Computed values

* Ti3N2 in R-3c, (0001) surface, 7.2 Å film: DFT (PBEsol) D(E) averaged from about 0.2 eV below to about 0.2 eV above E_F 0.881 states/eV per atom